| crystal | symmetry | case | theory | remark | result |
|---|---|---|---|---|---|
| RhNbO$_4$ | No. 13 | (010) surface, 5.7 Å film | r2SCAN | - | ionization potential (IP) 7.02 eV |
| HfGeS | No. 129 | (100) surface, 5.4 Å film | HSE06 | - | average DOS within approximately ±0.2 eV of the Fermi level 0.464 states/eV per atom |
| InGaBSb$_3$ | No. 44 | (100) surface, 8.3 Å film | r2SCAN+SOC | doubtful: it includes the strain energy of another functional's geometry | surface formation energy 0.47 J/m^2 |
| TiCo$_3$Al$_2$ | No. 123 | - | r2SCAN | - | average DOS within approximately ±0.4 eV of the Fermi level 0.402 states/eV per atom; electron spin polarization in an energy window around E$_F$ 55.72 %; largest single-site spin moment (m$_{max}$) 0.776 μB |